Computed values

PBE0-D3(BJ)//ωB97X-D3(BJ) gives the gas-phase dissociative electron attachment e⁻ + HfF(NMe2)2 → HfF(NMe2)⁻ + NMe2 (remark: not checked against measurements) a thermochemical threshold at 0 K of 3.42 eV.